DFT results

Compound  Space group  System  Functional  Remark  Energy relative to the ferromagnetic start [meV per Cr atom]
CrPt3  I4/mmm  spins alternating (001) planes  r2SCAN  doubtful: it includes the strain energy of another functional's geometry  -158.2